According to DFT-PBEsol, B5PAs2Sb2 in Imm2 (remark: doubtful: the gap is so narrow that the bands may be inverted) has a CBM effective mass of 0.34 m0.